Calculated properties

| Compound | Space group | System | Method | Computed widest DOS gap near the Fermi level EF [eV] | Computed highest occupied to lowest unoccupied eigenvalue gap [eV] | experiment |
|---|---|---|---|---|---|---|
| beta-Si3N4 | P63/m | neutral Li interstitial, 42-atom cell | PBE+D3 | 4.190 | 0.000 | undoped Si3N4 (amorphous): band gap 5.0 eV (stoichiometric) |
| ordered Ga0.5Al0.5Sb | #6 | - | DFT (PBEsol) | 0.403 | 0.403 | - |